PBEsol gives bulk diffusion of Sc in Ru (remark: the same calculation in r2SCAN missed its lab check) an activation energy for diffusion (including any defect formation energy) of 5.08 eV.